DFT results

crystal & system & theory & result \\
\hline
Hacac adsorbed on Ir(100) & Hacac: acetylacetone (enol) & rev-vdW-DF2 & adsorption zero-point energy difference, adsorbed minus free state 0 eV; adsorbate net charge from Bader charge analysis -0.44 e; adsorption-induced work function change at a coverage of one adsorbate per 1.19 nm² -0.91 eV; maximum harmonic vibrational wavenumber of the adsorbate 3079 cm⁻¹ \\
Al(CH$_3$)Cl$_2$ adsorbed on the Al-terminated NiAl(100) surface & - & rev-vdW-DF2 & adsorption zero-point energy difference, adsorbed minus free state 0.01 eV; adsorbate net charge from Bader charge analysis -1.30 e; adsorption-induced work function change at a coverage of one adsorbate per 1.0 nm² 0.07 eV; maximum harmonic vibrational wavenumber of the adsorbate 3014 cm⁻¹ \\
adsorbed CH$_3$OH on the silicon-terminated (210) surface of HfSi (indexed with b < c < a) & - & rev-vdW-DF2 & adsorption zero-point energy difference, adsorbed minus free state 0.05 eV; adsorbate net charge from Bader charge analysis -0.03 e; adsorption-induced work function change at a coverage of one adsorbate per 1.07 nm² -0.71 eV; maximum harmonic vibrational wavenumber of the adsorbate 3501 cm⁻¹ \\
CH$_3$C(CH$_2$)NH$_2$ on (010)-oriented NiSi with a mixed Ni/Si terminating layer (crystal axes chosen so that b < a < c) & - & rev-vdW-DF2 & adsorption zero-point energy difference, adsorbed minus free state 0.07 eV; adsorbate net charge from Bader charge analysis -1.13 e; adsorption-induced work function change at a coverage of one adsorbate per 1.16 nm² -0.77 eV; maximum harmonic vibrational wavenumber of the adsorbate 3317 cm⁻¹ \\
Mo(PF$_3$)$_6$ on (110)-oriented tetragonal MoSi$_2$ with a mixed Mo/Si terminating layer & - & rev-vdW-DF2 & adsorption zero-point energy difference, adsorbed minus free state 0.01 eV; adsorbate net charge from Bader charge analysis -0.14 e; adsorption-induced work function change at a coverage of one adsorbate per 1.61 nm² -0.25 eV; maximum harmonic vibrational wavenumber of the adsorbate 908 cm⁻¹ \\
CH$_3$CH$_2$CH$_3$ on Pt(111) & - & rev-vdW-DF2 & adsorption zero-point energy difference, adsorbed minus free state -0.03 eV; adsorbate net charge from Bader charge analysis 0.04 e; adsorption-induced work function change at a coverage of one adsorbate per 1.29 nm² -0.36 eV; maximum harmonic vibrational wavenumber of the adsorbate 3000 cm⁻¹ \\
Al(N(CH3)2)2(acac) adsorbed on Al/Cu-terminated θ-CuAl2(101) & acac: acetylacetonate & rev-vdW-DF2 & adsorption zero-point energy difference, adsorbed minus free state 0.05 eV; adsorbate net charge from Bader charge analysis -0.37 e; adsorption-induced work function change at a coverage of one adsorbate per 1.88 nm² -1.28 eV; maximum harmonic vibrational wavenumber of the adsorbate 3121 cm⁻¹ \\
HCp adsorbed on the rhodium (100) surface & - & rev-vdW-DF2 & adsorption zero-point energy difference, adsorbed minus free state -0.02 eV; adsorbate net charge from Bader charge analysis -0.12 e; adsorption-induced work function change at a coverage of one adsorbate per 1.16 nm² -0.83 eV; maximum harmonic vibrational wavenumber of the adsorbate 3090 cm⁻¹ \\
Al(N(CH$_3$)$_2$)F$_2$/Al-terminated D0₂₃-ZrAl$_3$(110) & - & rev-vdW-DF2 & adsorption zero-point energy difference, adsorbed minus free state 0.02 eV; adsorbate net charge from Bader charge analysis -1.08 e; adsorption-induced work function change at a coverage of one adsorbate per 1.47 nm² 0.04 eV; maximum harmonic vibrational wavenumber of the adsorbate 2996 cm⁻¹ \\